First-principles data

1. W3VS4Se4 (Cm), neutral W vacancy (site 1 of 3), 24-atom cell: r²SCAN near-Fermi-level density of states (DOS, window half-width ≈ 0.4 eV) 0.403 states/eV per atom
2. anti-CdI2-type dititanium oxide, Mn substitutional on Ti, site fraction 1/18: PBEsol near-Fermi-level density of states (DOS, window half-width ≈ 0.4 eV) 0.500 states/eV per atom, spin polarization near the Fermi level 12.68 %, total spin magnetic moment of the cell 2.778 Bohr magnetons, maximum local spin moment 2.892 Bohr magnetons
3. triclinic HfTaSe2Te2 (P-1): r²SCAN near-Fermi-level density of states (DOS, window half-width ≈ 0.4 eV) 0.441 states/eV per atom
4. tetragonal dichromium boride (I4/mcm): HSE06 near-Fermi-level density of states (DOS, window half-width ≈ 0.4 eV) 0.427 states/eV per atom
5. SrZn (Pnma), neutral Zn vacancy, 32-atom cell: PBEsol near-Fermi-level density of states (DOS, window half-width ≈ 0.4 eV) 0.908 states/eV per atom
6. orthorhombic BaSr2Pd (Cmcm): r²SCAN+SOC near-Fermi-level density of states (DOS, window half-width ≈ 0.4 eV) 0.718 states/eV per atom
7. tetragonal InSn3Se4 (P4/mmm), neutral vacant Se site (next to 6 Sn), 32-atom simulation cell: r²SCAN+SOC near-Fermi-level density of states (DOS, window half-width ≈ 0.4 eV) 0.234 states/eV per atom
8. rhombohedral ordered Hf0.5Zr0.5Ge (R-3m), neutral vacant Hf site, 52-atom simulation cell: r²SCAN+D3(BJ)-ATM near-Fermi-level density of states (DOS, window half-width ≈ 0.4 eV) 0.298 states/eV per atom
9. hexagonal HfNb6AlC4 (P-6m2), neutral vacant Nb site (site 3 of 3), 48-atom simulation cell: HSE06 near-Fermi-level density of states (DOS, window half-width ≈ 0.4 eV) 0.379 states/eV per atom
10. rhombohedral Ba4Ag2Ga (R-3m), Pb substitutional on Ag, site fraction 1/8: vdW-DF3-opt1 near-Fermi-level density of states (DOS, window half-width ≈ 0.4 eV) 0.851 states/eV per atom
11. monoclinic Mo5Ru8Co (Cm), W substitutional on Mo (next to 8 Mo and 4 Ru), site fraction 1/15: r²SCAN near-Fermi-level density of states (DOS, window half-width ≈ 0.4 eV) 0.958 states/eV per atom
12. tetragonal LaMn2GeSi (I4mm), Re substitutional on Mn, site fraction 1/10: PBEsol near-Fermi-level density of states (DOS, window half-width ≈ 0.4 eV) 0.675 states/eV per atom, spin polarization near the Fermi level -15.77 %, total spin magnetic moment of the cell 16.92 Bohr magnetons, maximum local spin moment 2.062 Bohr magnetons
13. cubic NbRhCu4 (F-43m), Mo substitutional on Nb, site fraction 1/4: PBEsol near-Fermi-level density of states (DOS, window half-width ≈ 0.4 eV) 0.482 states/eV per atom
14. orthorhombic InB3P2As2 (Amm2), neutral P-on-As antisite, 72-atom simulation cell: LDA near-Fermi-level density of states (DOS, window half-width ≈ 0.4 eV) 0.056 states/eV per atom
15. D019 Ti3Sn (P63/mmc), Pb substitutional on Sn, site fraction 1/6: r²SCAN+SOC near-Fermi-level density of states (DOS, window half-width ≈ 0.4 eV) 1.124 states/eV per atom
16. trigonal WMo2SnS8 (P3m1), neutral O interstitial, 36-atom simulation cell: r²SCAN+rVV10 near-Fermi-level density of states (DOS, window half-width ≈ 0.4 eV) 0.071 states/eV per atom
17. rhombohedral ZrTiV3Ir (R3m): PBEsol near-Fermi-level density of states (DOS, window half-width ≈ 0.4 eV) 0.831 states/eV per atom, VRH shear modulus G 74.37 GPa, polycrystalline Young's modulus (Hill) 198.1 GPa, mixing energy relative to Zr2V3Ir and Ti2V3Ir in the R-3m structure 7.569 meV per atom, ν (Hill average) 0.332, v_L (polycrystal) 5.812 km/s
18. orthorhombic Cr2MoCo5 (Cmmm): optB88-vdW near-Fermi-level density of states (DOS, window half-width ≈ 0.4 eV) 1.346 states/eV per atom
19. Yb2Ni12P7 (P-6): HSE06 (remark: doubtful: the average over energy may be far from the value at the Fermi level itself, and can even change the other way) near-Fermi-level density of states (DOS, window half-width ≈ 0.4 eV) 0.406 states/eV per atom
20. rhombohedral Sc4PtPd2Zn (R-3m): GAM near-Fermi-level density of states (DOS, window half-width ≈ 0.4 eV) 0.859 states/eV per atom
21. tetragonal BaTa5O8 (P4/m), neutral vacant O site (site 2 of 2), 28-atom simulation cell: r²SCAN near-Fermi-level density of states (DOS, window half-width ≈ 0.4 eV) 0.162 states/eV per atom
22. trigonal Hf2ZrTi3N6 (P3m1): HISS near-Fermi-level density of states (DOS, window half-width ≈ 0.4 eV) 0.220 states/eV per atom
23. trigonal ordered Hf2.5Zr0.5C2N (P3m1), Cl substitutional on C (site 1 of 4), site fraction 1/16: HISS near-Fermi-level density of states (DOS, window half-width ≈ 0.4 eV) 0.147 states/eV per atom
24. MnCo2Pb (Fm-3m): r²SCAN+rVV10 near-Fermi-level density of states (DOS, window half-width ≈ 0.4 eV) 0.646 states/eV per atom, spin polarization near the Fermi level -19.10 %, maximum local spin moment 3.541 Bohr magnetons